compound, space group, system, theory, result
KAg2AsO4, I-42m, "+3% uniaxial strain along [110], other dimensions held", SevenNet-0 (machine-learned potential), E(ε) − E(0) 3.248 meV per atom; uniaxial normal stress (compression negative) 2.042 GPa
CaZrO3, Cm, -2.4% biaxial strain in the (010) plane, DFT (r2SCAN), E(ε) − E(0) 10.38 meV per atom; mean in-plane stress (negative in compression) -5.633 GPa
PbSbAsO6, P312, -1% biaxial strain in the (0001) plane, PET-MAD-S 1.6 (machine-learned potential), E(ε) − E(0) 2.650 meV per atom; mean in-plane stress (negative in compression) -3.108 GPa
CrTi2TaC4, Cmmm, -2% uniaxial strain along [001], MACE-MPA-0 (machine-learned potential), E(ε) − E(0) 5.687 meV per atom; uniaxial normal stress (compression negative) -9.231 GPa
RuRhCo2, Cmmm, +1.6% biaxial strain in the (001) plane, PET-OMat-S (machine-learned potential), E(ε) − E(0) 7.499 meV per atom; mean in-plane stress (negative in compression) 5.872 GPa
Fe2CoPd, P4/mmm, "+1.6% uniaxial strain along [100], other dimensions held", MACE-MPA-0 (machine-learned potential), E(ε) − E(0) 2.294 meV per atom; uniaxial normal stress (compression negative) 3.502 GPa
rock-salt EuS, Fm-3m, "+1.6% uniaxial strain along [111], other dimensions held", PET-OMat-S (machine-learned potential), E(ε) − E(0) 1.688 meV per atom; uniaxial normal stress (compression negative) 1.349 GPa
high tridymite (SiO2), -, +2.4% biaxial strain in the (0001) plane, DFT-PBEsol, E(ε) − E(0) 16.59 meV per atom; mean in-plane stress (negative in compression) 6.562 GPa
Ti2Pt2SiGe, P-4m2, -1.2% uniaxial strain along [100], DFT-PBEsol, E(ε) − E(0) 1.441 meV per atom; uniaxial normal stress (compression negative) -2.253 GPa
Ge5Si3, P3m1, "+1% uniaxial strain along [11-20], other dimensions held", DFT-PBE, E(ε) − E(0) 1.013 meV per atom; uniaxial normal stress (compression negative) 1.445 GPa
cubic Rb2Se, -, +2.4% biaxial strain in the (110) plane, PBE+D3(BJ), E(ε) − E(0) 3.708 meV per atom; mean in-plane stress (negative in compression) 0.565 GPa
InGa2As2Sb, Imm2, +2% biaxial strain in the (001) plane, DFT (r2SCAN), E(ε) − E(0) 5.967 meV per atom; mean in-plane stress (negative in compression) 1.756 GPa